Within WC, Cs₂AgAuTiS₄ (C222, no. 21) is found to have a volume of 27 Å³/atom.